First-principles data

1. hydroxyl-covered monoclinic ZrO<sub>2</sub>(-111) with a bridging OH density of 4.5 × 10¹⁴ cm⁻², surface Zr atom (bonded to 6 O, and to F of the adsorbate; 1.7 Å below the adsorbate-free surface's top heavy atom) beside reacted HF (split into F (on Zr) and H (on O)), coverage 0.75 × 10¹⁴ cm⁻²: r2SCAN ΔSCF on r2SCAN+rVV10 geometries (remark: its lab check passed, but had no case like this; its calibration, in a metal, may not carry over; other products may be lower; less sure for a transition metal in a compound) Zr 3d5/2 core-level binding energy (CLBE, from the surface's pre-adsorption vacuum level, aligned to one measured peak) 186.27 eV
2. interstitial S inside the layer in free-standing monolayer 2H-MoS2: HSE06 (remark: the same atoms are lower as another defect; such values missed their lab check) (0/+) defect level above the top of the valence band 0.67 eV, (0/+) defect level below the bottom of the conduction band 1.56 eV, (+1/0) charge transition level relative to the vacuum level -5.71 eV, (-/0) defect level above the top of the valence band 2.12 eV, (-/0) defect level below the bottom of the conduction band 0.10 eV, (0/-1) charge transition level relative to the vacuum level -4.26 eV
3. single Ru adatom on the Mo(110) surface whose outermost layer is one-quarter Ni: transition-state theory on r2SCAN+rVV10 (remark: not checked against measurements; the added element's arrangement is assumed; the prefactor is assumed, and may be tenfold off) surface exchange rate per path for the adatom at 25 °C 5.8e-06 s⁻¹, surface exchange rate per path for the adatom at 100 °C 0.020 s⁻¹, surface exchange rate per path for the adatom at 250 °C 220 s⁻¹, surface exchange rate per path for the adatom at 400 °C 37000 s⁻¹
4. reaction NH2* + O* → NH* + OH* on Ni/Si-terminated NiSi(010) (axes b < a < c): harmonic transition-state theory on rev-vdW-DF2 (remark: this method missed its lab check on barriers) log10 of the forward rate constant in s⁻¹ at 200 °C, per site at unit coverages 3.2, log10 of the forward rate constant in s⁻¹ at 300 °C, per site at unit coverages 4.9, log10 of the forward rate constant in s⁻¹ at 400 °C, per site at unit coverages 6.1, log10 of the reverse reaction rate per site in s⁻¹ at unit coverages and 300 °C 5.7
5. amorphous InGaZnO4 of low density (5.24 g/cm³), O atom (bonded to 1 In, 1 Ga and 1 Zn at 1.87 to 2.04 Å), defect-free, quenched sample 3: LAK on r2SCAN geometries (remark: such values missed their lab check; a learned potential made the glass) C_Q (e²qQ/h) of ¹⁷O 4.83 MHz
6. hydroxylated β-Ga<sub>2</sub>O<sub>3</sub>(010) surface with 5.8 terminal and 5.8 bridging OH groups per nm², C atom (in C6H6N; bonded to H and 2 C; one of 5 alike) of the adsorbed product of the step OH* + aniline → NHPh* + H2O, coverage 0.73 × 10¹⁴ cm⁻²: r2SCAN ΔSCF on r2SCAN+rVV10 geometries (remark: not checked against measurements; the product may have lower forms) core-level C 1s binding-energy shift (relative to C bonded to H and 2 C in gaseous aniline, 1.39 and 1.40 Å from its heavy neighbours) -1.17 eV, initial-state part of the C 1s shift (relative to C bonded to H and 2 C in gaseous aniline, 1.39 and 1.40 Å from its heavy neighbours) -0.06 eV, final-state (screening) part of the C 1s shift (relative to C bonded to H and 2 C in gaseous aniline, 1.39 and 1.40 Å from its heavy neighbours) -1.11 eV
7. aluminum nitride (AlN), C<sub>i</sub> defect, total magnetic moment 1 μB for q = +1 and 2 μB for q = 0: DD-r2SCAN (remark: the spin is unsure; such values missed their lab check) vertical PL energy, conduction band electron captured by the defect at q = +1 2.35 eV, vertical optical transition energy for electron ionization at q = 0 4.57 eV, E<sub>em</sub> for hole capture at q = 0 (vertical, if radiative) 2.08 eV, vertical photoionisation energy for hole release from charge state +1 4.30 eV
8. peroxide defect (q = +2) formed by hole self-trapping in amorphous In-Zn oxide with In:Zn = 1:2, on atoms within a few Å of an O site at the top of the valence band, originally bonded to Zn at 1.99 Å, In at 2.12 Å, In at 2.41 Å, Zn at 2.49 Å: HSE06 (remark: a learned potential made the glass; not checked against measurements, and a related check on crystals missed; a single hole may be bound too weakly; one site in one model; includes a lasting rearrangement of the glass; a lower form of another sort isn't counted) effective correlation energy U -0.92 eV
9. amorphous Si3N4 with 4.3 NH2 and 4.3 NH per nm², Mo(CO)6 adsorbed on a full inhibitor layer of butanal (bound by butanal → C4H8O*; 0.9 per nm²), 1.16 nm² cell: optB88-vdW//r2SCAN+rVV10 (remark: not checked against measurements; one patch of a glass that a learned potential made; the slab has a lower form) adsorption energy for molecular (undissociated) adsorption, negative if favorable -0.75 eV
10. (20-23)[1-210] STGB in hcp Os: LAK + Landauer transport (remark: the same calculation in r2SCAN missed its lab check) area-specific resistance 0.803 fΩ m², mean reflection coefficient for electrons 52.5 %, area-normalised Landauer conductance, G/A 0.6540 ×10¹⁵ S/m²
11. CF<sub>3</sub>/Ir(211): rev-vdW-DF2 shortest C-Ir distance (adsorbate C, surface Ir) 2.05 Å, longest fluorine-carbon bond length in the adsorbate 1.45 Å
12. initially bare RuAl(110), after adsorbing 12.0 Br per nm², removal of one surface atom as RuBr4(g), 1.00 nm² cell: rev-vdW-DF2//r2SCAN+rVV10 (remark: not checked against measurements; a rebuilt layer, which a real surface needn't reach; an upper bound; r2SCAN+rVV10's magnetism here may be an artefact) lowest-energy removal cost among the sites examined, any ligands taken off the surface 5.14 eV